First-principles data

crystal, space group, theory, remark, ΔHf [eV/atom]
orthorhombic La3SnN, "Imm2, no. 44", BLYP, doubtful: it relaxed to a cell whose proportions differ from the given one's by over 8%, -0.87
trigonal ZrPd2P2, "P-3m1, no. 164", LDA, -, -0.91
tetragonal RuRhAl2, "P4/mmm, no. 123", PET-OMAD-S (machine-learned potential), -, -0.90
rhombohedral BaCaS2, "R-3m, no. 166", r²SCAN, -, -2.41
Hf2SnSSe5, P3m1, HSE06, doubtful: it includes the strain energy of another functional's geometry, -1.18
cubic hafnium disulfide, "Fd-3m, no. 227", PET-OMAD-S (machine-learned potential), -, -1.60
tetragonal Sc3MoRu4, "P4/mmm, no. 123", HSE06, -, -0.56
orthorhombic MgRhCuZn, "Pmmm, no. 47", HSE06, -, -0.42